{"formula": "WPt5", "sg": "Cmmm", "case": "(010) surface, 5.9 Å film", "xc": "DFT-PBEsol", "DOS near EF (about ±0.2 eV) [states/eV per atom]": 1.256}